Calculated properties

Task: estimate the optB88-vdW//rev-vdW-DF2 result for Al(N(CH$_{3}$)$_{2}$)2(a) + ZrI$_{4}$(a) → Al(N(CH$_{3}$)$_{2}$)2I(a) + ZrI$_{3}$(a) on Al-terminated D023-ZrAl$_{3}$ (110) (remark: the same calculation in rev-vdW-DF2 missed its lab check).
Answer: energy barrier measured from the isolated adsorbed reactants 0.48 eV

Task: estimate the optB88-vdW//rev-vdW-DF2 result for RhCl(CO)$_{2}$* + O* → RhCl(CO)* + CO$_{2}$* over Rh(211) at an O precoverage of 7.5 per nm² (in-plane cell area 1.07 nm²) (remark: the same calculation in rev-vdW-DF2 missed its lab check on clean surfaces' barriers; the layer rearranges into a higher form than its reference, and a lower one may exist; the barrier may be too high, as the path starts above the reactants' lowest state; the barrier may be too low, as DFT didn't follow the whole path).
Answer: energy barrier measured from the isolated adsorbed reactants 1.73 eV

Task: estimate the r²SCAN+rVV10//rev-vdW-DF2 result for the surface reaction CHCHCHCHCCH$_{2}$C* + O* ⟶ CHCCHCHCCH$_{2}$C* + OH* on the Ir(100) slab (remark: the same calculation in rev-vdW-DF2 missed its lab check).
Answer: energy barrier measured from the isolated adsorbed reactants 1.52 eV

Q: What does r²SCAN+rVV10//rev-vdW-DF2 give for MoOF$_{4}$* + Si* → MoOF$_{3}$* + SiF* over Mo(110) at an Si precoverage of 10.7 per nm² (in-plane cell area 1.12 nm²) (remark: the same calculation in rev-vdW-DF2 missed its lab check on clean surfaces' barriers; an adsorbed state may be short-lived; a lower path, on which other bonds change too, may exist; the barrier may be too low, as DFT didn't follow the whole path; DFT didn't follow the whole path)?
A: The energy barrier measured from the isolated adsorbed reactants is 0.78 eV.

Task: estimate the optB88-vdW//rev-vdW-DF2 result for the conversion of adsorbed H$_{2}$O and adsorbed chlorine into adsorbed HCl and adsorbed OH on Al/Ru-terminated RuAl(110) (remark: the same calculation in rev-vdW-DF2 missed its lab check).
Answer: energy barrier measured from the isolated adsorbed reactants 0.88 eV

Task: estimate the rev-vdW-DF2 result for the reaction Ru(chd)(CO)3* + O* → Ru(chd)(CO)2* + CO2* on Ru(10-15) (chd: 1,3-cyclohexadiene) (remark: this method missed its lab check; the barrier may be far too high, as the path may not begin at the reactant's lowest pose; only an estimate, as no saddle converged).
Answer: energy barrier measured from the isolated adsorbed reactants 1.37 eV

Q: What does rev-vdW-DF2 give for the reaction Ti(N(CH3)2)2Cl2* + H* → Ti(N(CH3)2)2Cl* + HCl* on Si-terminated C49-TiSi2(021) (axes a < c < b) (remark: this method missed its lab check)?
A: The energy barrier measured from the isolated adsorbed reactants is 1.50 eV.